First-principles data

GGA-PBEsol predicts that the (001) surface of PtCu$_{8}$ (space group I4/mmm, No. 139) (t$_{film}$ = 5.4 Å) (remark: doubtful) has a density of states within about 0.2 eV of the Fermi level of 0.337 states/eV per atom.
r2SCAN+D3(BJ) predicts that a neutral vanadium vacancy in NbV$_{2}$Ga$_{2}$ (space group C2/m, No. 12) (pure-element reservoirs, 30-atom supercell) has a formation energy of 2.63 eV.
SevenNet-l3i5 (machine-learned potential) predicts that TiAl8 (space group I4/mmm) has a bulk modulus of 93 GPa.
GGA-PBEsol gives a neutral Fe vacancy in LuFe$_{2}$Si$_{2}$ (space group I4/mmm, No. 139) (25-atom supercell) a density of states within about 0.4 eV of the Fermi level of 0.859 states/eV per atom, a spin polarisation near the Fermi level of -21.30 %, a net spin moment of the cell of 3.295 μB and a largest spin moment on one atom of 0.516 μB.
GGA-PBEsol gives S on the O site (site 4 of 7) in Na$_{2}$ZrGe$_{2}$O$_{7}$ (space group P$\bar{1}$, No. 2) (substituted fraction x = 1/14) a substitution energy of 2.54 eV.
r²SCAN gives Hf substituting for Sc in rock-salt ScN (space group Fm-3m) (3.7% Hf) a lattice constant a of 4.508 Å, a mean distance from the doped site to its 6 nearest neighbours of 2.214 Å and a change in volume per atom of -0.099 %.
OFR2 gives K$_{2}$PdNiH$_{6}$ (space group P$\bar{3}$m1, No. 164) a density of states within about 0.4 eV of the Fermi level of 0.100 states/eV per atom.
rev-vdW-DF2 predicts that the (110) surface of ZrTiPdIn (space group P4mm, No. 99) (t$_{film}$ = 6.4 Å) has a computed band gap of 0.00 eV.
N12 gives Mg on the Ga site (next to 1 As and 3 P) in In$_{4}$Ga$_{2}$P$_{3}$As$_{3}$ (space group Pm, No. 6) (substituted fraction x = 1/4) a computed widest gap near the Fermi level of 0.418 eV and a computed gap between filled and empty levels of 0.000 eV.
r²SCAN gives a neutral N vacancy (site 5 of 8) in Ga2AlB5N8 (space group Pm) (32-atom cell) (remark: doubtful) a net spin moment of the cell of 0.125 μB and a largest spin moment on one atom of 0.036 μB.
HSE gives Cl on the S site (site 3 of 5) in a sheet of Hf$_{3}$Ti$_{2}$S$_{10}$ (substituted fraction x = 1/20) (remark: doubtful) a work function of 5.51 eV.
r2SCAN+SOC predicts that a neutral Zn vacancy (next to 2 Ni and 8 Zn) in HfNiZn$_{11}$ (space group P$\bar{1}$, No. 2) (26-atom supercell) has a density of states within about 0.4 eV of the Fermi level of 0.340 states/eV per atom.